Q: What does r2SCAN give for Zr5Si3 on GaAs(110)?
A: The interface energy E$_{int}$ is 0.0218 J/m^2.

Task: estimate the r2SCAN result for BAs(110) with an AuGa$_{2}$ overlayer.
Answer: interface energy E$_{int}$ 1.06 J/m^2